Compound & Space group & Case & Functional & Remark & Result \\
\hline
luzonite-type Ga₀.₇₅Al₀.₂₅As & - & C_Ga, ordered phase of the alloy & HSE06 hybrid DFT & a charge may not be stable; this method missed its lab check on levels & spectral width of the emission at room temperature (h⁺ capture, initial q = 0) 0.22 eV \\
ZnTe & F4̄3m & Ir_Zn & DD-RSH-CAM & - & spectral width of the emission at room temperature (h⁺ capture, initial q = -1) 0.33 eV \\
ordered In₀.₅Al₀.₅P & P4̄m2 & Taᵢ & DD-RSH-CAM & a lower state may be missing; this method missed its lab check on levels & spectral width of the emission at room temperature (h⁺ capture, initial q = +1) 0.23 eV \\
BN & F4̄3m & Li_B & HSE06 hybrid DFT & - & spectral width of the emission at room temperature (e⁻ capture, initial q = -1) 0.62 eV \\